Relaxed structures from a DFT study of a neutral N atom on Si's site in clean Si(001)-2×1, with its top layer of Ge

They can include metastable forms and reference structures, such as a clean host or a free molecule. Learned potentials proposed many of the starting structures, and made any amorphous part.

A slab (Ge16H32NSi207, net moment 1 μB), relaxed in r2SCAN+rVV10 with the first 64 atoms held:
256
Lattice="15.3748 0 0 0 15.3748 0 0 0 32.5" pbc="T T F"
H 1.133 1.922 6
H 2.711 1.922 6
H 4.977 1.922 6
H 6.554 1.922 6
H 8.82 1.922 6
H 10.398 1.922 6
H 12.664 1.922 6
H 14.242 1.922 6
H 1.133 5.766 6
H 2.711 5.766 6
H 4.977 5.766 6
H 6.554 5.766 6
H 8.82 5.766 6
H 10.398 5.766 6
H 12.664 5.766 6
H 14.242 5.766 6
H 1.133 9.609 6
H 2.711 9.609 6
H 4.977 9.609 6
H 6.554 9.609 6
H 8.82 9.609 6
H 10.398 9.609 6
H 12.664 9.609 6
H 14.242 9.609 6
H 1.133 13.453 6
H 2.711 13.453 6
H 4.977 13.453 6
H 6.554 13.453 6
H 8.82 13.453 6
H 10.398 13.453 6
H 12.664 13.453 6
H 14.242 13.453 6
Si 0 1.922 6.968
Si 3.844 1.922 6.968
Si 7.687 1.922 6.968
Si 11.531 1.922 6.968
Si 0 5.766 6.968
Si 3.844 5.766 6.968
Si 7.687 5.766 6.968
Si 11.531 5.766 6.968
Si 0 9.609 6.968
Si 3.844 9.609 6.968
Si 7.687 9.609 6.968
Si 11.531 9.609 6.968
Si 0 13.453 6.968
Si 3.844 13.453 6.968
Si 7.687 13.453 6.968
Si 11.531 13.453 6.968
Si 0 0 8.327
Si 3.844 0 8.327
Si 7.687 0 8.327
Si 11.531 0 8.327
Si 0 3.844 8.327
Si 3.844 3.844 8.327
Si 7.687 3.844 8.327
Si 11.531 3.844 8.327
Si 0 7.687 8.327
Si 3.844 7.687 8.327
Si 7.687 7.687 8.327
Si 11.531 7.687 8.327
Si 0 11.531 8.327
Si 3.844 11.531 8.327
Si 7.687 11.531 8.327
Si 11.531 11.531 8.327
Si 1.926 0.008 9.687
Si 5.765 0.001 9.685
Si 9.611 0.002 9.679
Si 13.449 0.008 9.692
Si 1.923 3.845 9.682
Si 5.766 3.845 9.684
Si 9.609 3.845 9.678
Si 13.451 3.845 9.687
Si 1.924 7.686 9.682
Si 5.766 7.686 9.684
Si 9.609 7.687 9.678
Si 13.451 7.686 9.687
Si 1.926 11.522 9.688
Si 5.764 11.53 9.685
Si 9.61 11.529 9.679
Si 13.449 11.524 9.691
Si 5.764 1.925 11.044
Si 9.61 1.925 11.033
Si 1.926 5.766 11.039
Si 5.768 5.766 11.043
Si 9.608 5.766 11.032
Si 13.448 5.766 11.049
Si 5.765 9.606 11.044
Si 9.61 9.606 11.034
Si 1.922 13.453 11.031
Si 5.765 13.453 11.04
Si 9.61 13.453 11.029
Si 13.452 13.454 11.041
Si 1.933 1.935 11.051
Si 13.44 1.935 11.061
Si 1.936 9.595 11.053
Si 13.441 9.598 11.059
Si 0.005 1.928 12.397
Si 3.857 1.945 12.423
Si 7.693 1.919 12.389
Si 11.503 1.946 12.424
Si 0.006 5.766 12.393
Si 3.846 5.765 12.402
Si 7.694 5.765 12.396
Si 11.516 5.766 12.402
Si 0.006 9.603 12.397
Si 3.861 9.583 12.426
Si 7.694 9.611 12.389
Si 11.506 9.589 12.422
Si 0.005 13.453 12.391
Si 3.837 13.453 12.39
Si 7.694 13.453 12.387
Si 11.524 13.454 12.391
Si 0.004 0.002 13.747
Si 3.831 0.002 13.747
Si 11.515 0.003 13.748
Si 7.7 3.838 13.746
Si 7.695 7.691 13.747
Si 0.011 11.53 13.746
Si 3.839 11.529 13.747
Si 7.702 11.532 13.742
Si 11.523 11.531 13.749
Si 7.694 15.373 13.743
Si 0.01 3.85 13.753
Si 3.873 3.879 13.798
Si 11.488 3.879 13.8
Si 3.872 7.649 13.804
Si 0.006 7.681 13.753
Si 11.486 7.656 13.795
Si 1.917 0.002 15.12
Si 9.603 -0.001 15.12
Si 13.446 0.004 15.082
Si 1.93 3.849 15.126
Si 13.449 3.851 15.09
Si 1.925 7.684 15.126
Si 13.442 7.684 15.089
Si 1.925 11.53 15.12
Si 5.772 11.531 15.076
Si 9.611 11.534 15.12
Si 13.456 11.53 15.082
Si 5.763 15.372 15.077
Si 5.831 3.885 15.153
Si 9.549 3.886 15.194
Si 5.829 7.637 15.161
Si 9.547 7.651 15.188
Si 5.769 1.92 16.421
Si 13.449 1.925 16.431
Si 13.401 5.768 16.435
Si 5.77 9.609 16.42
Si 13.45 9.609 16.431
Si 5.764 13.451 16.422
Si 13.452 13.455 16.426
Si 1.921 1.924 16.485
Si 9.606 1.922 16.483
Si 1.963 5.767 16.484
Si 1.922 9.609 16.484
Si 9.607 9.611 16.481
Si 1.919 13.453 16.481
Si 9.608 13.454 16.484
Si 6.033 5.753 16.619
Si 9.347 5.771 16.656
Si 3.875 1.926 17.805
Si 11.556 1.928 17.816
Si 15.344 1.925 17.812
Si 7.658 2.022 17.793
Si 3.965 5.763 17.81
N 7.655 5.762 17.78
Si 11.462 5.77 17.819
Si 15.342 5.768 17.806
Si 7.658 9.514 17.792
Si 3.876 9.603 17.804
Si 11.557 9.605 17.814
Si 15.345 9.61 17.812
Si 3.87 13.452 17.803
Si 7.655 13.451 17.801
Si 11.561 13.456 17.81
Si 15.344 13.453 17.808
Si 7.628 4.12 18.956
Si 7.674 7.41 18.951
Si 7.662 0.045 19.143
Si 7.622 11.485 19.144
Si 3.908 0.001 19.156
Si 11.597 0.003 19.168
Si 15.346 0 19.163
Si 3.864 3.851 19.157
Si 11.557 3.854 19.168
Si 15.306 3.852 19.162
Si 3.904 7.678 19.157
Si 11.595 7.681 19.171
Si 15.347 7.684 19.162
Si 3.87 11.528 19.154
Si 11.559 11.533 19.163
Si 15.308 11.533 19.166
Si 9.538 3.922 20.34
Si 9.577 7.624 20.335
Si 1.945 -0.001 20.42
Si 9.621 0.006 20.411
Si 1.894 3.849 20.422
Si 1.943 7.679 20.422
Si 1.901 11.529 20.421
Si 9.579 11.533 20.408
Si 5.786 3.915 20.51
Si 5.842 7.615 20.506
Si 5.799 0.007 20.585
Si 13.481 -0.001 20.615
Si 13.43 3.854 20.611
Si 13.482 7.683 20.613
Si 5.748 11.522 20.586
Si 13.428 11.532 20.613
Si 1.915 1.924 21.75
Si 9.551 1.967 21.678
Si 9.566 9.575 21.677
Si 1.919 5.764 21.769
Si 9.612 5.776 21.764
Si 1.918 9.604 21.752
Si 1.931 13.451 21.758
Si 9.606 13.455 21.755
Si 5.799 1.965 21.912
Si 5.803 9.561 21.911
Si 13.456 1.93 21.99
Si 5.766 5.767 21.979
Si 13.456 5.768 22.011
Si 13.448 9.606 21.994
Si 5.782 13.453 21.97
Si 13.462 13.452 22.008
Si 3.796 1.829 23.195
Si 11.414 1.837 23.182
Si 7.759 2.059 23.221
Si 3.798 9.453 23.201
Si 11.409 9.465 23.19
Si 7.766 9.712 23.214
Si 3.79 13.585 23.234
Si 0.081 2.05 23.264
Si 0.082 5.635 23.276
Si 7.758 5.631 23.254
Si 3.774 5.902 23.252
Si 11.452 5.915 23.266
Si 0.079 9.732 23.26
Si 0.098 13.321 23.265
Si 7.762 13.313 23.251
Si 11.448 13.574 23.25
Ge 8.607 0.001 24.025
Ge 10.57 3.867 24.048
Ge 2.967 11.516 24.03
Ge 0.959 0.004 24.066
Ge 2.922 3.851 24.057
Ge 0.95 7.687 24.071
Ge 8.629 7.676 24.058
Ge 10.592 11.517 24.057
Ge 3.362 0.027 24.823
Ge 10.977 0.044 24.791
Ge 8.209 11.5 24.834
Ge 0.548 3.837 24.878
Ge 8.197 3.834 24.857
Ge 3.339 7.7 24.854
Ge 11.006 7.718 24.862
Ge 0.59 11.52 24.859

A slab (Ge16H32NSi207, net moment 1 μB), relaxed in r2SCAN+rVV10 with the first 64 atoms held:
256
Lattice="15.3748 0 0 0 15.3748 0 0 0 32.5" pbc="T T F"
H 1.133 1.922 6
H 2.711 1.922 6
H 4.977 1.922 6
H 6.554 1.922 6
H 8.82 1.922 6
H 10.398 1.922 6
H 12.664 1.922 6
H 14.242 1.922 6
H 1.133 5.766 6
H 2.711 5.766 6
H 4.977 5.766 6
H 6.554 5.766 6
H 8.82 5.766 6
H 10.398 5.766 6
H 12.664 5.766 6
H 14.242 5.766 6
H 1.133 9.609 6
H 2.711 9.609 6
H 4.977 9.609 6
H 6.554 9.609 6
H 8.82 9.609 6
H 10.398 9.609 6
H 12.664 9.609 6
H 14.242 9.609 6
H 1.133 13.453 6
H 2.711 13.453 6
H 4.977 13.453 6
H 6.554 13.453 6
H 8.82 13.453 6
H 10.398 13.453 6
H 12.664 13.453 6
H 14.242 13.453 6
Si 0 1.922 6.968
Si 3.844 1.922 6.968
Si 7.687 1.922 6.968
Si 11.531 1.922 6.968
Si 0 5.766 6.968
Si 3.844 5.766 6.968
Si 7.687 5.766 6.968
Si 11.531 5.766 6.968
Si 0 9.609 6.968
Si 3.844 9.609 6.968
Si 7.687 9.609 6.968
Si 11.531 9.609 6.968
Si 0 13.453 6.968
Si 3.844 13.453 6.968
Si 7.687 13.453 6.968
Si 11.531 13.453 6.968
Si 0 0 8.327
Si 3.844 0 8.327
Si 7.687 0 8.327
Si 11.531 0 8.327
Si 0 3.844 8.327
Si 3.844 3.844 8.327
Si 7.687 3.844 8.327
Si 11.531 3.844 8.327
Si 0 7.687 8.327
Si 3.844 7.687 8.327
Si 7.687 7.687 8.327
Si 11.531 7.687 8.327
Si 0 11.531 8.327
Si 3.844 11.531 8.327
Si 7.687 11.531 8.327
Si 11.531 11.531 8.327
Si 1.926 0.009 9.688
Si 5.764 0.002 9.685
Si 9.61 0.002 9.679
Si 13.449 0.007 9.691
Si 1.924 3.846 9.682
Si 5.766 3.845 9.684
Si 9.609 3.845 9.678
Si 13.451 3.845 9.687
Si 1.923 7.686 9.682
Si 5.766 7.687 9.684
Si 9.609 7.687 9.678
Si 13.451 7.686 9.687
Si 1.926 11.523 9.687
Si 5.765 11.53 9.685
Si 9.61 11.529 9.679
Si 13.449 11.523 9.692
Si 5.766 1.925 11.044
Si 9.61 1.925 11.033
Si 1.926 5.766 11.039
Si 5.768 5.766 11.044
Si 9.607 5.766 11.033
Si 13.448 5.766 11.048
Si 5.764 9.606 11.044
Si 9.609 9.606 11.033
Si 1.922 13.453 11.031
Si 5.765 13.453 11.04
Si 9.61 13.453 11.029
Si 13.452 13.452 11.041
Si 1.935 1.936 11.052
Si 13.442 1.933 11.059
Si 1.934 9.596 11.051
Si 13.44 9.596 11.061
Si 0.006 1.928 12.397
Si 3.86 1.948 12.426
Si 7.694 1.92 12.39
Si 11.506 1.943 12.421
Si 0.005 5.765 12.393
Si 3.846 5.767 12.403
Si 7.694 5.766 12.396
Si 11.517 5.766 12.402
Si 0.005 9.603 12.397
Si 3.858 9.586 12.424
Si 7.693 9.611 12.389
Si 11.503 9.585 12.424
Si 0.005 13.452 12.391
Si 3.838 13.453 12.39
Si 7.694 13.453 12.387
Si 11.524 13.452 12.391
Si 0.011 0.001 13.745
Si 3.838 0.003 13.747
Si 11.523 0.001 13.748
Si 7.695 3.84 13.748
Si 7.7 7.692 13.747
Si 0.005 11.529 13.746
Si 3.832 11.529 13.747
Si 7.694 11.532 13.743
Si 11.515 11.528 13.748
Si 7.702 15.373 13.742
Si 0.005 3.849 13.753
Si 3.871 3.883 13.803
Si 11.485 3.876 13.794
Si 0.011 7.681 13.754
Si 3.874 7.653 13.8
Si 11.488 7.652 13.8
Si 1.925 0.002 15.119
Si 5.772 0 15.076
Si 13.456 0.002 15.081
Si 1.924 3.848 15.125
Si 13.441 3.849 15.088
Si 1.931 7.683 15.126
Si 13.449 7.681 15.09
Si 1.917 11.529 15.12
Si 5.763 11.533 15.078
Si 9.602 11.531 15.12
Si 13.447 11.528 15.081
Si 9.611 15.373 15.12
Si 5.827 3.896 15.161
Si 9.547 3.882 15.189
Si 5.833 7.645 15.156
Si 9.55 7.645 15.195
Si 5.769 1.923 16.42
Si 13.45 1.923 16.43
Si 13.401 5.764 16.435
Si 5.771 9.611 16.424
Si 13.45 9.607 16.431
Si 5.764 13.455 16.422
Si 13.452 13.452 16.424
Si 1.922 1.923 16.484
Si 9.606 1.921 16.482
Si 1.962 5.765 16.483
Si 1.921 9.608 16.485
Si 9.605 9.609 16.484
Si 1.919 13.453 16.48
Si 9.608 13.451 16.483
Si 6.034 5.776 16.619
Si 9.347 5.759 16.656
Si 3.875 1.928 17.805
Si 11.557 1.929 17.813
Si 15.345 1.922 17.812
Si 7.657 2.017 17.793
Si 3.965 5.768 17.807
N 7.655 5.764 17.779
Si 11.461 5.764 17.817
Si 15.342 5.764 17.804
Si 7.659 9.509 17.799
Si 3.875 9.606 17.806
Si 11.556 9.605 17.815
Si 15.344 9.607 17.813
Si 3.87 13.453 17.803
Si 7.655 13.453 17.799
Si 11.561 13.451 17.808
Si 15.344 13.453 17.807
Si 7.672 4.12 18.945
Si 7.626 7.411 18.954
Si 7.62 0.044 19.142
Si 7.662 11.488 19.145
Si 3.869 0.003 19.154
Si 11.559 0 19.16
Si 15.347 3.848 19.16
Si 3.904 3.854 19.156
Si 11.595 3.853 19.17
Si 3.865 7.679 19.155
Si 11.556 7.679 19.168
Si 15.307 7.679 19.162
Si 3.908 11.531 19.156
Si 11.598 11.531 19.167
Si 15.348 11.533 19.164
Si 15.308 15.372 19.164
Si 9.576 3.915 20.332
Si 9.533 7.616 20.337
Si 1.899 -0.001 20.421
Si 9.578 0.006 20.403
Si 1.942 3.853 20.421
Si 1.895 7.68 20.422
Si 1.946 11.534 20.423
Si 9.624 11.533 20.411
Si 5.843 3.918 20.503
Si 5.787 7.615 20.508
Si 5.747 0.009 20.584
Si 13.482 3.849 20.612
Si 13.429 7.677 20.61
Si 5.798 11.524 20.585
Si 13.481 11.533 20.614
Si 13.429 15.372 20.611
Si 1.916 1.927 21.749
Si 9.562 1.966 21.672
Si 1.916 9.606 21.749
Si 9.552 9.572 21.68
Si 1.919 5.767 21.769
Si 9.61 5.762 21.762
Si 1.929 13.454 21.764
Si 9.604 13.462 21.752
Si 5.803 1.97 21.908
Si 5.798 9.564 21.911
Si 13.447 1.924 21.991
Si 5.765 5.763 21.977
Si 13.457 5.763 22.01
Si 13.457 9.601 21.989
Si 5.778 13.454 21.97
Si 13.463 13.454 22.008
Si 7.765 1.817 23.211
Si 3.795 2.072 23.194
Si 11.405 2.062 23.181
Si 7.757 9.469 23.223
Si 3.795 9.695 23.194
Si 11.415 9.689 23.182
Si 3.791 13.314 23.242
Si 7.76 13.591 23.249
Si 0.078 1.803 23.257
Si 3.774 5.622 23.254
Si 11.452 5.612 23.265
Si 0.081 5.9 23.277
Si 7.757 5.897 23.252
Si 0.084 9.486 23.261
Si 11.45 13.327 23.255
Si 0.094 13.589 23.274
Ge 2.965 0.01 24.03
Ge 10.58 0.008 24.043
Ge 10.571 7.66 24.049
Ge 8.607 11.526 24.025
Ge 0.949 3.847 24.071
Ge 8.627 3.852 24.059
Ge 2.922 7.673 24.057
Ge 0.959 11.531 24.072
Ge 8.202 0.028 24.835
Ge 3.363 11.494 24.825
Ge 10.979 11.482 24.793
Ge 0.584 0.019 24.863
Ge 3.338 3.822 24.853
Ge 11.005 3.807 24.86
Ge 0.548 7.698 24.877
Ge 8.197 7.694 24.856

A slab (Ge16H32NSi207, net moment 1 μB), relaxed in r2SCAN+rVV10 with the first 64 atoms held:
256
Lattice="15.3748 0 0 0 15.3748 0 0 0 32.5" pbc="T T F"
H 1.133 1.922 6
H 2.711 1.922 6
H 4.977 1.922 6
H 6.554 1.922 6
H 8.82 1.922 6
H 10.398 1.922 6
H 12.664 1.922 6
H 14.242 1.922 6
H 1.133 5.766 6
H 2.711 5.766 6
H 4.977 5.766 6
H 6.554 5.766 6
H 8.82 5.766 6
H 10.398 5.766 6
H 12.664 5.766 6
H 14.242 5.766 6
H 1.133 9.609 6
H 2.711 9.609 6
H 4.977 9.609 6
H 6.554 9.609 6
H 8.82 9.609 6
H 10.398 9.609 6
H 12.664 9.609 6
H 14.242 9.609 6
H 1.133 13.453 6
H 2.711 13.453 6
H 4.977 13.453 6
H 6.554 13.453 6
H 8.82 13.453 6
H 10.398 13.453 6
H 12.664 13.453 6
H 14.242 13.453 6
Si 0 1.922 6.968
Si 3.844 1.922 6.968
Si 7.687 1.922 6.968
Si 11.531 1.922 6.968
Si 0 5.766 6.968
Si 3.844 5.766 6.968
Si 7.687 5.766 6.968
Si 11.531 5.766 6.968
Si 0 9.609 6.968
Si 3.844 9.609 6.968
Si 7.687 9.609 6.968
Si 11.531 9.609 6.968
Si 0 13.453 6.968
Si 3.844 13.453 6.968
Si 7.687 13.453 6.968
Si 11.531 13.453 6.968
Si 0 0 8.327
Si 3.844 0 8.327
Si 7.687 0 8.327
Si 11.531 0 8.327
Si 0 3.844 8.327
Si 3.844 3.844 8.327
Si 7.687 3.844 8.327
Si 11.531 3.844 8.327
Si 0 7.687 8.327
Si 3.844 7.687 8.327
Si 7.687 7.687 8.327
Si 11.531 7.687 8.327
Si 0 11.531 8.327
Si 3.844 11.531 8.327
Si 7.687 11.531 8.327
Si 11.531 11.531 8.327
Si 1.923 0.005 9.684
Si 13.452 0.005 9.689
Si 1.923 3.85 9.684
Si 5.765 3.846 9.684
Si 9.609 3.846 9.678
Si 13.451 3.85 9.689
Si 1.923 7.689 9.683
Si 5.766 7.687 9.685
Si 9.609 7.688 9.679
Si 13.452 7.689 9.688
Si 1.926 11.519 9.69
Si 5.764 11.529 9.685
Si 9.611 11.528 9.679
Si 13.449 11.52 9.694
Si 5.764 15.373 9.682
Si 9.611 15.373 9.676
Si 1.924 1.932 11.042
Si 5.761 1.921 11.036
Si 9.613 1.921 11.026
Si 1.926 5.774 11.042
Si 5.768 5.768 11.045
Si 9.608 5.768 11.034
Si 5.764 9.607 11.046
Si 9.61 9.607 11.036
Si 1.921 13.451 11.03
Si 5.764 13.451 11.04
Si 9.611 13.451 11.029
Si 13.454 13.451 11.041
Si 13.451 1.931 11.051
Si 13.448 5.773 11.052
Si 1.938 9.594 11.062
Si 13.437 9.596 11.07
Si 0.005 1.939 12.403
Si 3.845 1.933 12.403
Si 7.693 1.91 12.373
Si 11.518 1.932 12.401
Si 0.006 5.778 12.399
Si 3.847 5.773 12.406
Si 7.694 5.765 12.397
Si 11.516 5.773 12.406
Si 0.005 9.609 12.404
Si 3.866 9.579 12.439
Si 7.693 9.613 12.391
Si 11.498 9.581 12.436
Si 3.836 13.449 12.39
Si 7.694 13.45 12.388
Si 11.527 13.449 12.39
Si 0.006 13.459 12.394
Si 0.005 0.01 13.749
Si 3.827 0 13.741
Si 11.522 0 13.741
Si 7.7 3.823 13.726
Si 7.693 7.696 13.748
Si 7.701 11.532 13.748
Si 7.694 15.371 13.74
Si 0.012 3.866 13.764
Si 3.85 3.862 13.765
Si 11.514 3.86 13.764
Si 3.891 7.649 13.829
Si 0.005 7.691 13.766
Si 11.463 7.652 13.825
Si 0.012 11.538 13.752
Si 3.841 11.53 13.754
Si 11.521 11.531 13.754
Si 1.917 0.015 15.122
Si 13.447 0.017 15.084
Si 5.797 3.85 15.092
Si 9.586 3.845 15.129
Si 1.936 3.869 15.132
Si 13.448 3.87 15.095
Si 1.931 7.699 15.136
Si 13.435 7.699 15.099
Si 1.927 11.543 15.127
Si 5.773 11.525 15.086
Si 9.61 11.528 15.128
Si 13.455 11.543 15.087
Si 5.757 15.364 15.069
Si 9.61 15.365 15.109
Si 5.857 7.619 15.197
Si 9.512 7.628 15.227
Si 5.765 1.914 16.405
Si 13.45 1.942 16.432
Si 13.378 5.79 16.449
Si 5.778 9.611 16.448
Si 13.448 9.627 16.442
Si 5.764 13.454 16.426
Si 13.45 13.47 16.43
Si 1.923 1.941 16.485
Si 9.609 1.912 16.463
Si 1.991 5.79 16.5
Si 1.926 9.627 16.497
Si 9.595 9.615 16.506
Si 1.92 13.469 16.487
Si 9.608 13.457 16.485
Si 6.1 5.66 16.575
Si 9.278 5.664 16.611
N 7.675 5.355 17.473
Si 3.879 1.949 17.803
Si 15.346 1.949 17.812
Si 7.657 1.986 17.777
Si 11.552 1.951 17.808
Si 4.025 5.79 17.814
Si 11.405 5.787 17.816
Si 15.343 5.796 17.805
Si 3.879 9.633 17.825
Si 11.553 9.635 17.826
Si 15.347 9.634 17.823
Si 7.657 9.692 17.837
Si 3.872 13.477 17.811
Si 7.655 13.515 17.805
Si 11.557 13.478 17.815
Si 15.342 13.474 17.812
Si 7.649 4.109 18.821
Si 7.653 0.073 19.147
Si 3.908 0.03 19.16
Si 11.591 0.032 19.165
Si 15.345 0.024 19.163
Si 3.869 3.882 19.153
Si 11.56 3.882 19.164
Si 15.31 3.882 19.159
Si 3.934 7.713 19.178
Si 11.583 7.711 19.174
Si 15.353 7.71 19.175
Si 3.869 11.563 19.176
Si 7.617 11.615 19.188
Si 11.554 11.565 19.18
Si 15.305 11.56 19.179
Si 7.67 7.88 19.287
Si 9.521 3.995 20.292
Si 1.943 0.025 20.421
Si 9.615 0.069 20.408
Si 1.899 3.886 20.416
Si 1.958 7.71 20.43
Si 1.896 11.562 20.438
Si 9.581 11.608 20.442
Si 5.821 3.996 20.455
Si 9.65 7.779 20.47
Si 13.475 0.036 20.608
Si 5.793 0.065 20.596
Si 13.432 3.889 20.604
Si 13.476 7.717 20.614
Si 5.735 11.6 20.627
Si 13.425 11.569 20.628
Si 5.783 7.782 20.655
Si 1.914 1.959 21.736
Si 9.539 2.05 21.651
Si 1.925 5.793 21.777
Si 9.6 5.833 21.756
Si 1.93 9.637 21.77
Si 9.607 9.71 21.811
Si 1.922 13.487 21.779
Si 9.604 13.539 21.771
Si 5.806 2.054 21.881
Si 13.452 1.968 21.981
Si 5.775 5.829 21.977
Si 13.457 5.802 22.008
Si 13.451 9.642 22.01
Si 5.758 9.701 22.043
Si 5.767 13.528 22.008
Si 13.452 13.501 22.013
Si 3.799 1.916 23.166
Si 11.4 1.887 23.157
Si 7.756 2.127 23.206
Si 0.079 2.087 23.251
Si 0.081 5.668 23.279
Si 7.76 5.689 23.26
Si 3.786 5.97 23.266
Si 11.451 5.952 23.259
Si 11.466 9.545 23.306
Si 3.755 9.575 23.289
Si 0.082 9.766 23.268
Si 7.76 9.803 23.303
Si 0.077 13.368 23.283
Si 7.761 13.375 23.278
Si 11.444 13.642 23.261
Si 3.773 13.664 23.277
Ge 8.611 0.073 24.023
Ge 10.559 3.913 24.041
Ge 0.962 0.05 24.066
Ge 2.919 3.925 24.055
Ge 0.946 7.719 24.085
Ge 8.618 7.738 24.081
Ge 2.893 11.627 24.103
Ge 10.619 11.591 24.122
Ge 3.364 0.133 24.826
Ge 10.981 0.12 24.801
Ge 0.543 3.868 24.879
Ge 8.188 3.886 24.863
Ge 10.995 7.731 24.878
Ge 3.328 7.758 24.881
Ge 0.511 11.568 24.882
Ge 8.226 11.6 24.907
